Calculated properties

Calculations on tetragonal NbRuNiAl [No. 99] with PBEsol yield a N(E) within ~0.2 eV of E$_{F}$ of 0.865 states/eV per atom, a Fermi-surface average of v$_{F}$ of 3.295 10⁵ m/s, a Hill shear modulus of 66.22 GPa, a modulus of elasticity (Hill average) of 179.2 GPa, a C$_{11}$ of 264.3 GPa and a C$_{12}$ of 152.9 GPa.